Simulation summary

With PBEsol, we obtain for Sc5Co4Cu (P4/mmm) a ΔHf of -0.35 eV per atom.

Calculations on orthorhombic RuCu6Ni2 (Immm) with MACE-MPA-0 (machine-learned potential) yield a ΔHf of 0.13 eV per atom.

Calculations on tetragonal La2Ag4AlCdIn2 (P4mm) with optB86b-vdW (remark: doubtful: it includes the strain energy of another functional's geometry) yield a ΔHf of -0.27 eV per atom.

Calculations on cubic La3Li3Bi4 (I-43d) with PBEsol yield a ΔHf of -0.77 eV per atom.

With PBEsol, we obtain for triclinic KInIBr2 (P1) a ΔHf of -1.20 eV per atom.

With PBEsol, we obtain for tetragonal LaPtInGa2 (P4/nmm) a ΔHf of -0.79 eV per atom.

With PET-MAD-S 1.6 (machine-learned potential), we obtain for monoclinic Y6AuSe5 (C2/m) a ΔHf of -1.85 eV per atom.

With HSE06, we obtain for Cs2Rb2Na8AsP3 (Fmm2) a ΔHf of -0.34 eV per atom.

Calculations on tetragonal MoFeRhNi (I-4m2) with PBEsol yield a ΔHf of -0.10 eV per atom.

With PBEsol, we obtain for orthorhombic Gd3Pd3CdSn2 (Amm2) a ΔHf of -0.88 eV per atom.

Calculations on TaPtGe (Pnma) with r2SCAN yield a ΔHf of -0.44 eV per atom.

Calculations on cubic PdAgZn2 (Fm-3m) with rev-vdW-DF2 (remark: doubtful: it includes the strain energy of another functional's geometry) yield a ΔHf of -0.28 eV per atom.

Calculations on rhombohedral Y2AlCo3 (R-3m) with WC (remark: doubtful: it includes the strain energy of another functional's geometry) yield a ΔHf of -0.32 eV per atom.

With HSE06, we obtain for trigonal BaLaAu2Sn2 (P-3m1) (remark: doubtful: it includes the strain energy of another functional's geometry) a ΔHf of -0.84 eV per atom.

With PBEsol, we obtain for monoclinic Zr5TeS3 (Cm) a ΔHf of -1.28 eV per atom.

With SevenNet-l3i5 (machine-learned potential), we obtain for orthorhombic La2Y2BiSb (Imma) a ΔHf of -0.81 eV per atom.

With r²SCAN+SOC, we obtain for HfTa2MoC3 (R3m) (remark: doubtful: it includes the strain energy of another functional's geometry) a ΔHf of -0.61 eV per atom.

Calculations on monoclinic In4Ga4P7As (Cm) with HSE06 yield a ΔHf of -0.39 eV per atom.

Calculations on orthorhombic YbPdIr (Imma) with r²SCAN-L yield a ΔHf of -0.77 eV per atom.

With HSE06, we obtain for Ta2CN (Cmc21) (remark: doubtful: it includes the strain energy of another functional's geometry) a ΔHf of -0.80 eV per atom.

With r2SCAN, we obtain for monoclinic Nb4Co3Ni3Al2 (Pm) a ΔHf of -0.28 eV per atom.

With PBEsol, we obtain for tetragonal LaPt2SnP (P4/nmm) a ΔHf of -1.01 eV per atom.

Calculations on tetragonal Sn2HgS3 (I4/mmm) with PET-OMat-S (machine-learned potential) yield a ΔHf of -0.27 eV per atom.

With rev-vdW-DF2, we obtain for Ti2NbP (Cmcm) (remark: doubtful: it includes the strain energy of another functional's geometry) a ΔHf of -0.84 eV per atom.